Computed values

crystal & symmetry & functional & result \\
\hline
BaTm2S4 & Pnma & r2SCAN+rVV10 & electron effective mass along b 0.28 m₀; effective mass of electrons along the crystallographic c axis 0.61 m₀; electron effective mass along the a axis 0.99 m₀ \\
CaAg(SeO$_{3}$)$_{2}$ & C2/c & r2SCAN & electron mass 14° off the c-axis 8.8 m₀; electron effective mass along b 17 m₀; electron eff. mass (14° off the (100) normal) 32 m₀ \\
Sr$_{3}$BrCl$_{5}$ & C2/m & r2SCAN+rVV10 & m$_{e}$* (2° from [101]) 0.40 m₀; m$_{e}$* (15° from [10$\bar{1}$]) 0.49 m₀; electron effective mass along b 0.50 m₀ \\
Ba2Pd(AsO4)2 & C2/m & r2SCAN & electron effective mass along b 0.81 m₀; effective mass of electrons along the crystallographic c axis 24 m₀ \\
NbOIBrCl & C2 & r2SCAN+rVV10 & electron mass 12° off the c-axis 4.8 m₀; electron effective mass along b 8.1 m₀; electron eff. mass (12° off the (100) normal) 9.8 m₀ \\
MnSn$_{2}$O$_{2}$Br$_{2}$ & C2/m & r2SCAN+U+rVV10 & m$_{e}$* (8° from [100]) 0.22 m₀; electron effective mass along b 0.54 m₀; electron effective mass m$_{e}$* at 8° from the (001) normal 1.2 m₀ \\
TlBiPa2O8 & I-4 & r2SCAN & conduction-band effective mass parallel to the ab plane 1.6 m₀ \\
CaMg$_{14}$NiO$_{16}$ & Pmmm & r2SCAN+U & electron effective mass along the a axis 24 m₀; effective mass of electrons along the crystallographic c axis 38 m₀ \\
RbBaAs & Pnma & r2SCAN+rVV10 & electron effective mass along the a axis 0.19 m₀; electron effective mass along b 0.29 m₀; effective mass of electrons along the crystallographic c axis 0.31 m₀ \\
ScHfWO$_{6}$ & P4$_{2}$nm & r2SCAN+U & conduction-band effective mass parallel to the ab plane 4.3 m₀; effective mass of electrons along the crystallographic c axis 1.8 m₀ \\
AgScS2 & P-3m1 & r2SCAN & conduction-band effective mass parallel to the ab plane 0.55 m₀; effective mass of electrons along the crystallographic c axis 0.76 m₀ \\
Ge$_{5}$Si$_{11}$ & P1 & r2SCAN & m$_{e}$* (26° from [100]) 0.28 m₀; electron mass 47° off the c-axis 0.28 m₀; effective electron mass along a direction 40° from [010] 0.29 m₀ \\